Computed values

r2SCAN+rVV10 predicts that the reaction In-O + H2 → In-H + H-O of one molecule with one In-O bond in amorphous In₂O₃ network (representative In–O bond of 2.23 Å, attacked In 6-coordinated by O, leaving O bonded to 4 In at 101°, 103° and 114° to the bond, product state) (remark: a learned potential made the glass; other bonds change too; reducing the cations instead may be far more favourable) has a Bader charge of the attacked In of 1.81 e, a Bader charge of the leaving O of -1.26 e, a Bader charge of the molecule's attacking H of -0.37 e and a Bader charge of the transferred H of 0.56 e.